With PBEsol on r²SCAN+rVV10 geometries, we obtain for a slab model of the monoclinic ZrO2 (001) surface (P21/c, free-standing, 6 cation layers) ((2×1) surface supercell, unpassivated, 1 Sr_Zr + 1 V_O per 54 Å², dopants in the central layers) (remark: not checked against measurements; the doped film is only metastable) an E_sol (from rock-salt SrO, releasing m-ZrO2) of 0.902 eV per Sr and an absolute value of the change in the vacuum potential jump on dopant incorporation of 0.54 eV.